First-principles data

compound  case  functional  remark  result
bare (110) face of tungsten  reaction Si2Cl6 → Si(SiCl3)Cl2* + Cl* at a full inhibitor layer of butanethiol (bound by BuSH → C4H9* + S* + ½ H2; 2.7 per nm²), less one molecule per cell,, 1.48 nm² supercell  rev-vdW-DF2//r²SCAN+rVV10  not checked against measurements  final-state energy with products adsorbed, relative to reactants at infinite separation -2.24 eV
the reaction Si3H8* → SiH3SiH2SiH2* + H* on Si-terminated Mo3Si(110)  -  RPBE//rev-vdW-DF2  not checked against measurements; an adsorbate has partly split  ΔrE for separately adsorbed species -0.05 eV
otherwise H-passivated Ge(110) surface  reaction CH3* + H* → CH4(g) (recombinative desorption) at two bonded surface atoms (Ge-CH3 and Ge-H), 1.36 nm² surface cell  HSE06-D3(BJ)//r²SCAN+rVV10 with a ωB97M-V cluster correction  not checked against measurements; the surface rearranged as it relaxed  reaction energy to the separated products 1.09 eV; E_rxn, adsorbed final state, no desorption 0.88 eV; ΔE_des of the gaseous product 0.20 eV
amorphous WO₃ slab with a surface OH density of 4.1 per nm², modeling the native oxide on tungsten  reaction [C4H12NSi]H* + Hf(NMe2)4 → [C4H12NSi]Hf(NMe2)3* + HNMe2 (Hf(NMe2)4 = tetrakis(dimethylamido)hafnium) at a full inhibitor layer of bis(dimethylamino)dimethylsilane (bound by SiMe2(NMe2)2 + 2 H* → SiC4H13N* + C2H7N; 2.0 per nm²), 1.46 nm² supercell  ωB97M-V//r²SCAN+rVV10  not checked against measurements; one patch of a glass that a learned potential made; other bonds change too; the reference layer relaxed to a lower form  final-state energy with products adsorbed, relative to reactants at infinite separation -1.64 eV; reaction energy to the fully separated products, referenced to the separated reactants -0.39 eV
OH-terminated amorphous TiO₂ (4.1 OH nm⁻²)  reaction [C5H7O2]* + Hf(NMe2)4 → NMe2* + [C5H7O2]Hf(NMe2)3* (Hf(NMe2)4 = tetrakis(dimethylamido)hafnium) at a full inhibitor layer of acetylacetone (enol) (bound by Hacac + OH* → C5H7O2* + H2O; 2.0 per nm²), less one molecule per cell,, 1.46 nm² supercell  HSE06-D3(BJ)//r²SCAN+rVV10  not checked against measurements; one patch of a glass that a learned potential made  final-state energy with products adsorbed, relative to reactants at infinite separation -1.41 eV
reaction Mo(N(CH3)2)* + H* → Mo* + HN(CH3)2* on Mo/N-terminated β-Mo2N(001)  -  r²SCAN+rVV10//rev-vdW-DF2  this method puts whole depositions too far uphill  ΔrE for separately adsorbed species 0.71 eV
SiN(CH₃)₂* + H* → Si* + HN(CH₃)₂* on Ni₂Si(100) (δ phase, Ni termination, cell axes b < a < c)  -  optB88-vdW//rev-vdW-DF2  not checked against measurements; the surface itself rearranges  ΔrE for separately adsorbed species -0.27 eV
breakdown of Mo(C₂H₄)I₃ already adsorbed on molybdenum (110) into MoI₃* and C₂H₄*  -  optB88-vdW//rev-vdW-DF2  this method puts whole depositions too far uphill; a bond is so stretched that an adsorbate may be little more than its pieces  ΔrE for separately adsorbed species -0.28 eV
dissociation of adsorbed CH₃OH into adsorbed CH₂OH and H on the Co/Si-terminated CoSi₂(110) surface  -  rev-vdW-DF2  not checked against measurements  ΔrE for separately adsorbed species 0.04 eV
MoF₆-reacted AlN(0001) (N-H* → N-MoF₅*, HF byproduct) with an initial termination of NH₂ on 3/4 and NH₃ on 1/4 of the top Al sites  reaction MoF5* + H2 → MoHF4* + HF, 1.00 nm² supercell  r²SCAN+rVV10  not checked against measurements; the adsorbed by-product has given its proton to another atom; the polar slab has an unscreened field; the precursor's own reaction is doubtful; the reference surface relaxed to a lower form  final-state energy with products adsorbed, relative to reactants at infinite separation 0.77 eV; gaseous product desorption energy 0.28 eV
OH-terminated amorphous SiO₂ (4.1 OH nm⁻²)  reaction C3H9OSi* + H* → C3H10OSi at a full inhibitor layer of (dimethylamino)trimethylsilane (bound by SiMe3(NMe2) + H* → SiC3H9* + C2H7N; 2.8 per nm²), 1.45 nm² supercell  optB88-vdW//r²SCAN+rVV10  r2SCAN+rVV10 missed its lab check on layers' densities and losses; one patch of a glass that a learned potential made; the slab has a lower form  ΔE_rxn to the adsorbed products 1.36 eV; reaction energy to the separated products 2.21 eV; gaseous product desorption energy 0.84 eV
the reaction Zn(C2H5)* + H* → Zn* + C2H6* on Ru(0001)  -  rev-vdW-DF2  this method puts whole depositions too far uphill  ΔrE for separately adsorbed species -0.11 eV